Computed values

BiZrLaO6 (space group P312, #149) by SevenNet-l3i5 (machine-learned potential) -> heat of formation -2.4 eV atom⁻¹
LiNaK2Te2 (space group P-4m2, #115) by AK13 -> mean clamped-ion dielectric constant 3.318, direction-averaged n(0) 1.822, birefringence (ne − no) -0.038
PtZr3S4Se4 (space group P3m1, #156) by HSE06+D3(BJ) -> average volume per atom 22 Å³/atom
ScTiCu4SiAl (space group P4/mmm, #123) by PET-OMAD-S (machine-learned potential) (remark: without LO-TO splitting) -> highest-frequency Γ mode without LO–TO splitting 316 cm-1
TaCoO3 (space group R-3, #148), at the lattice parameters of CoVO3 by DFT (LDA) -> magnetization M 0.4 Bohr magnetons per atom
MnSrBaTeO6 (space group F-43m, #216) by BEEF-vdW (remark: not the ground state) -> heat of formation -2.1 eV atom⁻¹
AgCuHgGeSe4 (space group I-4), -0.5% biaxial strain in the (100) plane by DFT-PBEsol -> average volume per atom 24 Å³/atom
WPbCa2O6 (space group C2/m, #12) by DFT-PBEsol -> reciprocal of the direction-averaged inverse hole effective mass 0.559 mₑ, polycrystalline shear modulus in the Voigt-Reuss-Hill approximation 35.89 GPa, aggregate Young's modulus Y (VRH) 97.16 GPa, highest zone-center phonon frequency of the computed cell 775.5 cm-1, VRH Poisson's ratio 0.353, polycrystalline longitudinal sound velocity 4.865 km s⁻¹
Cu2LuLaO2Se2 (space group P4mm, #99), -1% (100) biaxial strain by DFT-r2SCAN -> unit-cell parameter c 8.686 Å, crystal density 7.829 g/cm3, average nearest-neighbor distance 2.360 Å, d_min(Lu–first shell) 2.193 Å, maximum first-shell bond length around lutetium 2.214 Å, εzz (z normal to the (100) plane) 0.627 %
Ca2Li2AsP (space group P-4m2, #115) by r2SCAN+D3(BJ) (remark: doubtful) -> electron effective mass 0.62 mₑ
Mo3Nb2Hf (space group Cmmm, #65), at the lattice parameters of TaNb2Mo3 by DFT-HSE06 -> mean density of states in a window of roughly ±0.2 eV centred on EF 0.699 states/eV per atom
Fe3VZr2 (space group R-3m, #166) by DFT-r2SCAN (remark: doubtful) -> magnetization M 0.6 Bohr magnetons per atom